Calculated properties

We ran DFT-PBEsol on Ba2InNbO6 in P4/mmm (remark: doubtful: it includes the strain energy of another functional's geometry) and found that its enthalpy of formation is -2.63 eV/atom.

We ran PET-OMat-S (machine-learned potential) on HgZn5Se6 in Pm and found that its enthalpy of formation is -0.61 eV/atom.

When VMoP2 in P3m1 is calculated with PET-OMat-S (machine-learned potential), the enthalpy of formation is -0.74 eV/atom.

When In7P5As2 in C2 (C2-ordered, unlike-pair fraction 48%) is calculated with DFT-r2SCAN, the enthalpy of formation is -0.37 eV/atom.

When Ta6NbC7 in Immm is calculated with DFT (LDA) (remark: doubtful: it includes the strain energy of another functional's geometry), the enthalpy of formation is -0.72 eV/atom.

We ran revPBE on LiO4I in I41/a (remark: doubtful: it includes the strain energy of another functional's geometry) and found that its enthalpy of formation is -0.35 eV/atom.

When Li2InGaO4 in C2/m is calculated with DFT (LDA) (remark: doubtful: it includes the strain energy of another functional's geometry), the enthalpy of formation is -2.17 eV/atom.

When Na3SbAs2Br2 in Fmm2 is calculated with PBEsol+D3(BJ) (remark: doubtful: it includes the strain energy of another functional's geometry), the enthalpy of formation is -0.65 eV/atom.

We ran DFT (LDA) on SnO in Cmc21 (remark: doubtful: it includes the strain energy of another functional's geometry) and found that its enthalpy of formation is -1.38 eV/atom. As measured, SnO (romarchite, P4/nmm) has a formation enthalpy of -285.8 kJ/mol.

When CoAgCu in P3m1 is calculated with PW91 (remark: not the ground state; doubtful: it includes the strain energy of another functional's geometry), the enthalpy of formation is 0.30 eV/atom.

We ran DFT-PBEsol on Si3Ge2Sn in P3m1 and found that its enthalpy of formation is 0.09 eV/atom.

When HNiO2 in Cmcm is calculated with DFT-PBEsol, the enthalpy of formation is -0.96 eV/atom. Experimentally, HNiO2 (phase not stated) has a formation enthalpy of -391.2 kJ/mol, or -1.014 eV/atom (298 K).

When Cd5Se4Te in I-4m2 is calculated with DFT-PBE, the enthalpy of formation is -0.58 eV/atom.

When InGaAsSb in Pm is calculated with DFT-PBEsol, the enthalpy of formation is -0.14 eV/atom.

When V2SnSiH2 in Pmm2 is calculated with DFT-r2SCAN (remark: doubtful: it includes the strain energy of another functional's geometry), the enthalpy of formation is -0.03 eV/atom.

When Hf2S3Se in Imm2 is calculated with rev-vdW-DF2, the enthalpy of formation is -1.42 eV/atom.

When Cd2HgSeTe2 in P3m1 is calculated with DFT-PBEsol, the enthalpy of formation is -0.33 eV/atom.

We ran DFT-PBE on RuCoIrSi6 in I4mm and found that its enthalpy of formation is -0.40 eV/atom.

When InAlAsSb in P3m1 is calculated with DFT-PBE, the enthalpy of formation is -0.22 eV/atom.

We ran AM05 on TaNbRu2 in P4/mmm and found that its enthalpy of formation is -0.25 eV/atom.

We ran vdW-DF-cx on NbFe6Ge6 in P6/mmm (remark: doubtful: it includes the strain energy of another functional's geometry) and found that its enthalpy of formation is -0.16 eV/atom.

We ran PBE+U on Cs2Mn3GeF12 in R-3m and found that its enthalpy of formation is -2.99 eV/atom.

We ran DFT-PBE on AgAlTe2 in R-3m and found that its enthalpy of formation is -0.21 eV/atom.

When Ca2ScTaO6 in I4/m is calculated with DFT-PBE, the enthalpy of formation is -3.18 eV/atom.